Crystal & Symmetry & Functional & Result \\
\hline
RbGdS2 & R-3m & r2SCAN+rVV10 & square root of the per-axis mean-square displacement (MSD) of Rb at 0 K 0.050 Å; square root of the per-axis mean-square displacement (MSD) of Gd at 0 K 0.035 Å; square root of the per-axis mean-square displacement (MSD) of S at 0 K 0.052 Å \\
LaGe5 & Immm & DFT (r2SCAN) & square root of the per-axis mean-square displacement (MSD) of La at 0 K 0.037 Å; square root of the per-axis mean-square displacement (MSD) of Ge at 0 K 0.048 Å \\
MnThTe3 & Cmcm & r2SCAN+rVV10 & square root of the per-axis mean-square displacement (MSD) of Mn at 0 K 0.057 Å; square root of the per-axis mean-square displacement (MSD) of Th at 0 K 0.032 Å; square root of the per-axis mean-square displacement (MSD) of Te at 0 K 0.039 Å \\
trigonal ZnIrTeO$_6$ & P$\bar{3}$1c & DFT (r2SCAN) & square root of the per-axis mean-square displacement (MSD) of Zn at 0 K 0.045 Å; square root of the per-axis mean-square displacement (MSD) of Ir at 0 K 0.026 Å; square root of the per-axis mean-square displacement (MSD) of Te at 0 K 0.029 Å; square root of the per-axis mean-square displacement (MSD) of O at 0 K 0.053 Å \\
Mn2Al4Si5O18 & Cccm & r2SCAN+U & square root of the per-axis mean-square displacement (MSD) of Mn at 0 K 0.045 Å; square root of the per-axis mean-square displacement (MSD) of Al at 0 K 0.044 Å; square root of the per-axis mean-square displacement (MSD) of Si at 0 K 0.041 Å; square root of the per-axis mean-square displacement (MSD) of O at 0 K 0.059 Å \\
rhombohedral MgMn$_2$F$_6$ & R$\bar{3}$ & r2SCAN+U & square root of the per-axis mean-square displacement (MSD) of Mg at 0 K 0.054 Å; square root of the per-axis mean-square displacement (MSD) of Mn at 0 K 0.048 Å; square root of the per-axis mean-square displacement (MSD) of F at 0 K 0.067 Å \\
hcp aluminium & - & DFT (r2SCAN) & square root of the per-axis mean-square displacement (MSD) of Al at 0 K 0.057 Å \\
orthorhombic BiAsSe & Pnma & r2SCAN+rVV10 & square root of the per-axis mean-square displacement (MSD) of Bi at 0 K 0.037 Å; square root of the per-axis mean-square displacement (MSD) of As at 0 K 0.045 Å; square root of the per-axis mean-square displacement (MSD) of Se at 0 K 0.045 Å \\
tetragonal TlSn$_2$Cl$_5$ & I4/mcm & r2SCAN+rVV10 & square root of the per-axis mean-square displacement (MSD) of Tl at 0 K 0.049 Å; square root of the per-axis mean-square displacement (MSD) of Sn at 0 K 0.053 Å; square root of the per-axis mean-square displacement (MSD) of Cl at 0 K 0.066 Å \\
rhombohedral ordered BaSe$_{0.75}$S$_{0.25}$ & R$\bar{3}$m & r2SCAN+rVV10 & square root of the per-axis mean-square displacement (MSD) of Ba at 0 K 0.040 Å; square root of the per-axis mean-square displacement (MSD) of Se at 0 K 0.046 Å; square root of the per-axis mean-square displacement (MSD) of S at 0 K 0.058 Å \\
Pb2HgO2I2 & C2/m & r2SCAN+rVV10 & square root of the per-axis mean-square displacement (MSD) of Pb at 0 K 0.038 Å; square root of the per-axis mean-square displacement (MSD) of Hg at 0 K 0.038 Å; square root of the per-axis mean-square displacement (MSD) of O at 0 K 0.061 Å; square root of the per-axis mean-square displacement (MSD) of I at 0 K 0.046 Å \\
Ag(XeF2)2(PF6) & I4/mcm & r2SCAN+rVV10 & square root of the per-axis mean-square displacement (MSD) of Ag at 0 K 0.050 Å; square root of the per-axis mean-square displacement (MSD) of P at 0 K 0.049 Å; square root of the per-axis mean-square displacement (MSD) of Xe at 0 K 0.044 Å; square root of the per-axis mean-square displacement (MSD) of F at 0 K 0.077 Å \\